First-principles data

1. monoanion [FeCl2(OH)(H2O)]⁻ in water solution, distorted tetrahedral, quintet: B3LYP-D4/C-PCM with no outer waters highest harmonic wavenumber 3828 cm-1
2. aqueous [In(C3H4N2)2(H2O)4]³⁺, octahedral, singlet, ligand bound by 2 ring N, protonated at ring N ×2; ligand, in any protonation state: pyrazole: B3LYP-D4/C-PCM with no outer waters highest harmonic wavenumber 3798 cm-1
3. [Fe(NH3)3(OH)(H2O)]+ (solvent: water), trigonal bipyramidal, quintet: B3LYP-D4/C-PCM with no outer waters highest harmonic wavenumber 3838 cm-1
4. [SnF4(H2O)2] in aqueous solution, oct., spin mult. 1: B3LYP-D4/C-PCM with no outer waters highest harmonic wavenumber 3770 cm-1
5. [Sn(OH)4(H2O)2] in aqueous solution, distorted octahedron, spin multiplicity 1: B3LYP-D4/C-PCM with no outer waters highest harmonic wavenumber 3806 cm-1
6. [Zn(C4H5NO4)(H2O)3] in aqueous solution, octahedral, singlet, ligand bound by 1 amine N and 2 carboxyl O; ligand, in any protonation state: L-aspartate: B3LYP-D4/C-PCM with no outer waters highest harmonic wavenumber 3830 cm-1
7. [GeCl(OH)3] in aqueous solution, singlet, tetrahedral structure: B3LYP-D4/C-PCM with no outer waters highest harmonic wavenumber 3760 cm-1
8. aqueous [RuF3(OH)2(H2O)]⁻, octahedral, triplet: B3LYP-D4/C-PCM with no outer waters highest harmonic wavenumber 3801 cm-1
9. [Mn(H2O)6]2+ in water, geometry: octahedral, multiplicity: 6: B3LYP-D4/C-PCM with no outer waters highest harmonic wavenumber 3829 cm-1
10. [VOF2(OH)(H2O)2] in aqueous solution, distorted octahedron, spin multiplicity 1: B3LYP-D4/C-PCM with no outer waters highest harmonic wavenumber 3840 cm-1
11. [Pd(C2H4NO2)(H2O)2]+ (solvent: water), square planar, singlet, ligand bound by 1 amine N and 1 carboxyl O; ligand, in any protonation state: glycinate: B3LYP-D4/C-PCM with no outer waters (remark: a structure keeps a stray imaginary mode) highest harmonic wavenumber 3787 cm-1
12. [In(HO2)2(H2O)5]+ (solvent: water), capped octahedral, singlet, ligand bound by 2 O, protonated at O ×2; ligand, in any protonation state: peroxide: B3LYP-D4/C-PCM with no outer waters highest harmonic wavenumber 3820 cm-1